Calculated properties

InLiO (P4/mmm) | DFT-r2SCAN | density of states within about 0.2 eV of the Fermi level: 0.129 states/eV per atom
ScTaH<sub>2</sub> (Pmmm) | DFT-PBE | density of states within about 0.2 eV of the Fermi level: 0.381 states/eV per atom
CrMoC (P3m1) | WC | density of states within about 0.2 eV of the Fermi level: 0.663 states/eV per atom | mean Fermi velocity: 4.218 10⁵ m/s
HfMoNi (Imma), (001) plane strained biaxially by -0.5% | DFT-PBEsol | density of states within about 0.2 eV of the Fermi level: 1.064 states/eV per atom | energy relative to the unstrained cell: 0.610 meV/atom | mean in-plane stress, positive in tension: -1.443 GPa
body-centered tetragonal elemental tin (I4/mmm), -3.6% uniaxial deformation along [100] | DFT-PBEsol | density of states within about 0.2 eV of the Fermi level: 0.533 states/eV per atom | mean Fermi velocity: 15.26 10⁵ m/s | uniaxial stress, positive in tension: -0.906 GPa
Cu<sub>2</sub>PF (R-3m) | DFT-PBEsol | density of states within about 0.2 eV of the Fermi level: 0.320 states/eV per atom | mean Fermi velocity: 5.863 10⁵ m/s
Sc<sub>2</sub>AlAs<sub>3</sub> (P-6m2) | PBE+rVV10L | density of states within about 0.2 eV of the Fermi level: 0.198 states/eV per atom
Pd<sub>3</sub>Al (Pm-3m) | DFT-r2SCAN | density of states within about 0.2 eV of the Fermi level: 0.744 states/eV per atom | mean Fermi velocity: 3.719 10⁵ m/s
CrMnO3 (R-3) | DFT-PBE | density of states within about 0.2 eV of the Fermi level: 0.567 states/eV per atom | spin polarisation near the Fermi level: 87.69 % | largest spin moment on one atom: 3.422 μB
PbGeI<sub>6</sub> (P312) | revPBE | density of states within about 0.2 eV of the Fermi level: 0.799 states/eV per atom
Mg<sub>2</sub>ScPO<sub>2</sub> (I4/mmm), pressurized to 4 GPa | DFT-r2SCAN | density of states within about 0.2 eV of the Fermi level: 0.013 states/eV per atom
Pd2GeAl (C222) | LAK | density of states within about 0.2 eV of the Fermi level: 0.421 states/eV per atom | mean Fermi velocity: 6.303 10⁵ m/s